Within r²SCAN, a La₃Pt gate electrode on ZrO₂ (remark: a learned potential made the glass; this method failed a lab check: effective work function on HfO₂) is found to have a Φ_m,eff of 3.538 eV.

R-3m PtCoO2(01-12) on P6/mmm TaB2(10-11) was studied in r2SCAN+rVV10, where its work of separation equals 2.26 J/m2, its shortest nearest-neighbor distance across the interface equals 1.49 angstrom and its work function of the film minus that of the substrate equals 0.56 eV.

Within r2SCAN+rVV10 with HSE06 band edges, the Rh (111)/ZnO (101̄0) interface is found to have a Schottky barrier height for electrons of 0.46 eV.

Ta₂Ni in contact with β-Ga₂O₃ (100) was studied in r2SCAN with HSE06 band edges (remark: this method failed its lab check), where its Schottky barrier height for electrons equals 0.42 eV and its Schottky barrier height for holes equals 3.77 eV.

Within a dielectric-dependent hybrid with spin–orbit coupling, La0.5Y0.5ScO3/BaTiO3 on La0.5Y0.5ScO3(001) (remark: this method failed a lab check: barrier for electrons) is found to have a CBM of the second layer relative to the first layer of -2.806 eV.

Within HSE06 with spin–orbit coupling, Al0.875Ga0.125As/ZnSe on Ge(110) (remark: this method failed a lab check: barrier for electrons) is found to have a CBM of the second layer relative to the first layer of -0.222 eV.

hexagonal AlB₂ (0001)/rhombohedral MgTiO₃ (0001) was studied in r2SCAN+rVV10, where its shortest nearest-neighbor distance across the interface equals 2.92 angstrom and its interfacial dipole energy equals 0.57 eV.

Within r2SCAN+rVV10, Fm-3m BaF2(111) on Fm-3m RbI(100) is found to have a work of separation of 0.23 J/m2, a shortest nearest-neighbor distance across the interface of 2.88 angstrom and an interfacial dipole energy of 0.09 eV.

cubic Cu₃Au (111)/hexagonal Sc₂O₂S (0001) was studied in r2SCAN+rVV10 (remark: this method failed a lab check: work of separation), where its work of separation equals 0.75 J/m2.

tetragonal SnO₂ (100)/α-CaF₂ (111) was studied in r2SCAN+rVV10, where its work of separation equals 1.27 J/m2, its shortest nearest-neighbor distance across the interface equals 2.04 angstrom and its interfacial dipole energy equals 1.28 eV.

Nb₃Ga₂ in contact with InAs (001) was studied in r²SCAN, where its specific interface energy γ_i equals 0.57 J/m2.

Within r²SCAN, Pb in contact with BP (001) is found to have a specific interface energy γ_i of 1.09 J/m2.

hexagonal Si₃N₄ (101̄0)/orthorhombic NdRhO₃ (001) was studied in r2SCAN+rVV10, where its work of separation equals 2.32 J/m2, its shortest nearest-neighbor distance across the interface equals 1.63 angstrom and its interfacial dipole energy equals 0.83 eV.

Within HSE06 with spin–orbit coupling, the In₀.₃₇₅Al₀.₀₆₂₅Ga₀.₅₆₂₅As₀.₁₈₇₅P₀.₀₆₂₅Sb₀.₇₅–AlP₀.₁₂₅Sb₀.₈₇₅ heterointerface, pseudomorphic on GaSb(110) is found to have a CBM of the second layer relative to the first layer of 0.611 eV, a VBM of the first layer relative to the second layer of 0.393 eV, a calculated band gap of the first layer of 0.441 eV and a calculated band gap of the second layer of 1.445 eV.

rhombohedral NaHF₂ (011̄2) deposited on cubic RuSi (100) was studied in r2SCAN+rVV10 with HSE06 band edges, where its VBM of the film relative to the substrate equals -5.89 eV and its CBM of the film relative to the substrate equals 2.83 eV.

Within r²SCAN, a CoRu gate electrode on Al₂O₃ (remark: a learned potential made the glass) is found to have a work function of the metal surface exposed by separating the interface of 4.494 eV and a work of separation with slabs frozen at the interface geometry of 1.543 J/m2.